Calculated properties

With r2SCAN, we obtain for AgAl2 (space group P4/nmm) a resistivity times mean free path along worst axis of 17.0 ×10⁻¹⁶ Ω m². With r2SCAN, we obtain for Ta4ZnSi (space group I422) a resistivity times mean free path along worst axis of 18.5 ×10⁻¹⁶ Ω m².